Computed values

r2SCAN meta-GGA run on amorphous Ta53Zr26Ti16Ge5 oxide (remark: a learned potential made the glass) finished: low-frequency dielectric constant = 19.617